formula	case	method	remark	harmonic-oscillator adsorption free energy at 10 Pa, 200 °C [eV]	harmonic-oscillator adsorption free energy at 10 Pa, 300 °C [eV]	harmonic-oscillator adsorption free energy at 10 Pa, 400 °C [eV]
Zn(C2H5)(acac)(ads) on Ni(111)	acac: acetylacetonate	r2SCAN+rVV10//rev-vdW-DF2	the same calculation in rev-vdW-DF2 missed its lab check on binding energies; some starts fell apart, so it may be short-lived	-1.00	-0.68	-0.37
Mo(CO)6 adsorbed on the Si-terminated Mo3Si(110) surface	-	r2SCAN+rVV10//rev-vdW-DF2	the same calculation in rev-vdW-DF2 missed its lab check on binding energies	0.76	1.00	1.25
CHCCHO adsorbed on Co(0001)	-	RPBE//rev-vdW-DF2	the same calculation in rev-vdW-DF2 missed its lab check on binding energies	-0.53	-0.23	0.07
(CH3)3CNH2 on β-Mo2N(001) with both Mo and N atoms in the terminating layer	-	optB88-vdW//rev-vdW-DF2	the same calculation in rev-vdW-DF2 missed its lab check on binding energies	-0.35	-0.09	0.17
TiI3 adsorbed on Si/Ti-terminated C54-TiSi2(131) (axes a < b < c)	-	rev-vdW-DF2	this method missed its lab check on binding energies	-3.17	-2.88	-2.59
BH3 adsorbed on Mo(111)	-	RPBE//rev-vdW-DF2	the same calculation in rev-vdW-DF2 missed its lab check on binding energies	-1.13	-0.88	-0.63
SiCl2 adsorbed on Ru/Si-terminated CsCl-type RuSi(110)	-	r2SCAN+rVV10//rev-vdW-DF2	the same calculation in rev-vdW-DF2 missed its lab check on binding energies	-1.57	-1.32	-1.07
AlFI2 adsorbed on Al-terminated γ-TiAl(110)	-	optB88-vdW//rev-vdW-DF2	the same calculation in rev-vdW-DF2 missed its lab check on binding energies; some starts fell apart, so it may be short-lived	-0.97	-0.69	-0.42
cyclo[CH2CH2CH2CH2CH2] on Si-terminated tetragonal MoSi2(112)	-	r2SCAN+rVV10//rev-vdW-DF2	the same calculation in rev-vdW-DF2 missed its lab check on binding energies	0.71	0.94	1.16
adsorbed (CH3)3CNH2 on W(110)	-	optB88-vdW//rev-vdW-DF2	the same calculation in rev-vdW-DF2 missed its lab check on binding energies	-0.17	0.09	0.35
adsorbed HBr on Si-terminated tetragonal WSi2(112)	-	rev-vdW-DF2	this method missed its lab check on binding energies	0.71	0.91	1.11
TaBr4* on the N-terminated ε-TaN(10-11) surface	-	rev-vdW-DF2	this method missed its lab check on binding energies; some starts fell apart, so it may be short-lived	-3.95	-3.65	-3.35
SiHI3 on Si-terminated TiSi(210) (b < c < a setting)	-	rev-vdW-DF2	this method missed its lab check on binding energies; an adsorbate has partly split; some starts fell apart, so it may be short-lived	-0.97	-0.71	-0.45
HMe-amd adsorbed on Al/Ni-terminated NiAl(110)	HMe-amd: N,N'-dimethylacetamidine	r2SCAN+rVV10//rev-vdW-DF2	the same calculation in rev-vdW-DF2 missed its lab check on binding energies	0.00	0.32	0.64
Ta(N(CH3)2)5 adsorbed on Si-terminated TaSi2(10-12)	-	optB88-vdW//rev-vdW-DF2	the same calculation in rev-vdW-DF2 missed its lab check on binding energies	0.26	0.55	0.84
IrH(PF3)4 adsorbed on Si-terminated IrSi(011) (axes b < a < c)	-	r2SCAN+rVV10//rev-vdW-DF2	the same calculation in rev-vdW-DF2 missed its lab check on binding energies	0.28	0.58	0.89